DFT results

According to DFT-HSE06, InNaCs2H6 in #225 has a calculated largest gap near EF of 2.201 eV and a calculated energy separation between the highest filled and lowest empty states of 2.201 eV.
At the DFT-HSE06 level, a Ge-for-Si substitution (Ge_Si) (site 2 of 5) in ordered Sn0.2Si0.8 in #8 (1 in 24) shows a calculated largest gap near EF of 0.586 eV and a calculated energy separation between the highest filled and lowest empty states of 0.586 eV.
According to BEEF-vdW, a neutral Zn vacancy (site 3 of 5) in CdZn5S4Se2 in Pm (24-atom cell) has a calculated largest gap near EF of 1.616 eV and a calculated energy separation between the highest filled and lowest empty states of 0.000 eV.
According to DFT-PBEsol, Cd2Ge2P3As in #5 has a calculated largest gap near EF of 0.514 eV and a calculated energy separation between the highest filled and lowest empty states of 0.514 eV.
At the DFT-HSE06 level, an O-for-F substitution (O_F) in TlNaFr2F6 in #225 (4.17% O) (remark: doubtful) shows a calculated largest gap near EF of 3.622 eV.
According to r2SCAN+D3(BJ)-ATM, an As-for-N substitution (As_N) in SbN2F5 in #71 (1 in 8) has a calculated largest gap near EF of 2.538 eV and a calculated energy separation between the highest filled and lowest empty states of 2.538 eV.
At the CAM-B3LYP level, a neutral Se self-interstitial (Se_i) in BiSb5Se3Te6 in #156 (45-atom cell) shows a calculated largest gap near EF of 2.869 eV and a calculated energy separation between the highest filled and lowest empty states of 2.869 eV.
At the evGW@r2SCAN level, a W-for-Si substitution (W_Si) in chalcopyrite magnesium silicon phosphide (1 in 10) shows a calculated largest gap near EF of 1.531 eV and a calculated energy separation between the highest filled and lowest empty states of 0.441 eV. Experimentally, undoped MgSiP2 (chalcopyrite, I-42d) has a band gap of 2.03 eV.
According to DFT-r2SCAN, Ge8S3SeTe4 in #1 has a calculated largest gap near EF of 0.513 eV and a calculated energy separation between the highest filled and lowest empty states of 0.513 eV.
According to r2SCAN+rVV10, Cl substituting for F in Ag2H2OFI in P21 (1 in 4) has a calculated largest gap near EF of 1.521 eV and a calculated energy separation between the highest filled and lowest empty states of 1.521 eV.
According to N12-SX, FeCsS2O8 in #147 (remark: not the ground state) has a calculated largest gap near EF of 3.526 eV, a calculated energy separation between the highest filled and lowest empty states of 3.031 eV and a highest spin magnetic moment among all atomic sites of 4.212 μB.
According to DFT-r2SCAN, an O-for-F substitution (O_F) in potassium tetrafluorobromate(III) (KBrF4) in #140 (1 in 16) has a calculated largest gap near EF of 2.526 eV and a calculated energy separation between the highest filled and lowest empty states of 1.142 eV.
According to DFT-HSE06, In7Te10 in #155 has a calculated largest gap near EF of 1.764 eV and a calculated energy separation between the highest filled and lowest empty states of 1.764 eV.
According to vdW-DF3-opt2, a P-for-N substitution (P_N) in Hf2N2Se in #194 (1 in 16) has a calculated largest gap near EF of 0.265 eV and a calculated energy separation between the highest filled and lowest empty states of 0.265 eV.
According to AM05, a neutral missing Bi atom (v_Bi) (next to 5 O) in Bi2AgO3F in #11 (28-atom cell) has a calculated largest gap near EF of 1.745 eV and a calculated energy separation between the highest filled and lowest empty states of 0.000 eV.
According to HISS+SOC, TlAgLi2Cl6 in #146 (remark: doubtful) has a calculated largest gap near EF of 3.247 eV.
According to DFT-HSE06, a neutral Sb vacancy in Sr2ZnNSb in P21/m (30-atom cell) has a calculated largest gap near EF of 0.694 eV, a calculated energy separation between the highest filled and lowest empty states of 0.000 eV, a net spin magnetic moment per cell of 1 μB and a highest spin magnetic moment among all atomic sites of 0.027 μB.
At the optB86b-vdW level, Pb3MgS3Se in #1 shows a calculated largest gap near EF of 0.795 eV and a calculated energy separation between the highest filled and lowest empty states of 0.795 eV.
At the DFT-HSE06 level, a neutral missing Mg atom (v_Mg) (site 2 of 2) in HgCdMg2Te4 in #82 (32-atom cell) shows a calculated largest gap near EF of 1.740 eV and a calculated energy separation between the highest filled and lowest empty states of 0.000 eV.
According to DFT-HSE06, a Bi-for-Hf substitution (Bi_Hf) in PtHfSr2O6 in #12 (1 in 4) (remark: doubtful: the moment doesn't fit the electron count, so bands are partly filled on this k-mesh) has a calculated largest gap near EF of 1.375 eV, a calculated energy separation between the highest filled and lowest empty states of 0.000 eV, a net spin magnetic moment per cell of 0.500 μB and a highest spin magnetic moment among all atomic sites of 0.085 μB.
At the RS-DDH level, a Br-for-Cl substitution (Br_Cl) in PdRb2F2Cl2 in #65 (1 in 8) shows a calculated largest gap near EF of 5.359 eV and a calculated energy separation between the highest filled and lowest empty states of 5.359 eV.
According to DD-RSH-CAM, a neutral O vacancy (2-fold site) in Al2O3 in Cm (30-atom cell) has a calculated largest gap near EF of 6.862 eV and a calculated energy separation between the highest filled and lowest empty states of 6.862 eV. In the lab, undoped Al2O3 (phase not stated) shows a band gap of 9.0 eV (approximate).
According to HSE06+D3(BJ), a S-for-Se substitution (S_Se) (site 3 of 5) in ordered Hf0.4Zr0.6Se2 in #2 (1 in 20) has a calculated largest gap near EF of 1.083 eV and a calculated energy separation between the highest filled and lowest empty states of 1.083 eV.
At the DFT-r2SCAN level, a Si-for-Al substitution (Si_Al) in Al2CaSe4 in #66 (1 in 12) shows a calculated largest gap near EF of 2.244 eV and a calculated energy separation between the highest filled and lowest empty states of 0.000 eV.